tetragonal IrV by PBEsol => C13 233.5 GPa, C33 442.0 GPa, C44 166.4 GPa, Poisson's ratio (Voigt–Reuss–Hill average) 0.304, longitudinal sound velocity vl (polycrystalline) 5.676 km s⁻¹, transverse acoustic velocity vT in polycrystalline form 3.013 km s⁻¹
CaGe2S3 (P-3m1) by r2SCAN => C13 44.46 GPa, C33 113.8 GPa, C44 59.72 GPa, Poisson's ratio (Voigt–Reuss–Hill average) 0.220, longitudinal sound velocity vl (polycrystalline) 5.858 km s⁻¹, transverse acoustic velocity vT in polycrystalline form 3.511 km s⁻¹
PbMn3Ge2 (P6/mmm) by LDA => C13 85.20 GPa, C33 266.3 GPa, C44 86.24 GPa, largest local magnetic moment (spin contribution) 1.871 μ_B, uniaxial magnetocrystalline anisotropy constant Ku (positive for easy axis) -1.608 MJ/m³, atomic orbital magnetic moment (most magnetic element) 0.021 μ_B
Sc2MgO (R-3m) by r2SCAN => C13 36.98 GPa, C33 155.0 GPa, C44 32.32 GPa, Poisson's ratio (Voigt–Reuss–Hill average) 0.275, longitudinal sound velocity vl (polycrystalline) 6.649 km s⁻¹, transverse acoustic velocity vT in polycrystalline form 3.704 km s⁻¹
Ru4Mn2SiGe (P4/mmm), on the lattice of Mn2Co4SiGe by r2SCAN => C13 383.8 GPa, C33 694.1 GPa, C44 263.4 GPa, largest local magnetic moment (spin contribution) 3.092 μ_B, Poisson's ratio (Voigt–Reuss–Hill average) 0.309, longitudinal sound velocity vl (polycrystalline) 8.225 km s⁻¹
Li2CdSnS4 (I-42m) by PBEsol+D3(BJ) => C13 37.57 GPa, C33 48.07 GPa, C44 19.57 GPa, Poisson's ratio (Voigt–Reuss–Hill average) 0.351, longitudinal sound velocity vl (polycrystalline) 4.246 km s⁻¹, transverse acoustic velocity vT in polycrystalline form 2.036 km s⁻¹
PbBaPCl (R3m) by optB88-vdW => C13 19.85 GPa, C33 33.71 GPa, C44 16.80 GPa, Poisson's ratio (Voigt–Reuss–Hill average) 0.276, longitudinal sound velocity vl (polycrystalline) 3.072 km s⁻¹, transverse acoustic velocity vT in polycrystalline form 1.709 km s⁻¹
AlPGeS (P3m1), on the lattice of AlPSiS by rev-vdW-DF2 => C13 17.14 GPa, C33 40.97 GPa, C44 9.91 GPa, Poisson's ratio (Voigt–Reuss–Hill average) 0.266
Al2PtRu2IrMn2 (P-4m2) by PBEsol => C13 189.2 GPa, C33 329.1 GPa, C44 153.0 GPa, largest local magnetic moment (spin contribution) 3.164 μ_B, Poisson's ratio (Voigt–Reuss–Hill average) 0.295, longitudinal sound velocity vl (polycrystalline) 5.728 km s⁻¹
CuLaO2 (P6_3/mmc) by PBEsol => C13 80.81 GPa, C33 207.5 GPa, C44 9.98 GPa, Poisson's ratio (Voigt–Reuss–Hill average) 0.390
AlCo2Fe2 (R-3m) by r2SCAN => C13 78.75 GPa, C33 362.6 GPa, C44 93.16 GPa, largest local magnetic moment (spin contribution) 2.853 μ_B, atomic orbital magnetic moment (most magnetic element) 0.043 μ_B, Poisson's ratio (Voigt–Reuss–Hill average) 0.244
YbLiS2 (R-3m) by PBEsol => C13 25.66 GPa, C33 83.54 GPa, C44 26.94 GPa, Poisson's ratio (Voigt–Reuss–Hill average) 0.232, longitudinal sound velocity vl (polycrystalline) 4.391 km s⁻¹, transverse acoustic velocity vT in polycrystalline form 2.593 km s⁻¹
RhLaH6 (R-3m) by PBEsol => C13 39.75 GPa, C33 107.7 GPa, C44 43.70 GPa, Poisson's ratio (Voigt–Reuss–Hill average) 0.228, longitudinal sound velocity vl (polycrystalline) 4.808 km s⁻¹, transverse acoustic velocity vT in polycrystalline form 2.853 km s⁻¹
CuRu2Hf (P4/mmm) by PBEsol => C13 196.1 GPa, C33 286.8 GPa, C44 135.1 GPa, Poisson's ratio (Voigt–Reuss–Hill average) 0.319, longitudinal sound velocity vl (polycrystalline) 5.219 km s⁻¹, transverse acoustic velocity vT in polycrystalline form 2.690 km s⁻¹
In2MgSiO6 (R-3) by r2SCAN => C13 59.80 GPa, C33 294.3 GPa, C44 85.55 GPa, Poisson's ratio (Voigt–Reuss–Hill average) 0.246, longitudinal sound velocity vl (polycrystalline) 6.930 km s⁻¹, transverse acoustic velocity vT in polycrystalline form 4.019 km s⁻¹
InKI3 (R-3) by r2SCAN => C13 10.88 GPa, C33 16.31 GPa, C44 6.06 GPa, Poisson's ratio (Voigt–Reuss–Hill average) 0.348, longitudinal sound velocity vl (polycrystalline) 2.205 km s⁻¹, transverse acoustic velocity vT in polycrystalline form 1.066 km s⁻¹